* bare monoclinic-phase HfO2 (-111) substrate, F atom (in F4W; bonded to W, and to Hf of the surface; F-W 2.02 Å, F-surface Hf 2.17 Å) of the adsorbed product of the step WF5* → WF4* + F* (earlier: WF6 dissociates at its bond to F), surface coverage 0.76 nm⁻²: HSE06 ΔSCF on r2SCAN+rVV10 geometries (remark: its lab check passed, but had no case like this; the product may have lower forms) core-level F 1s binding energy (from the vacuum level of the adsorbate-free surface, calibrated to one measured line) 690.87 eV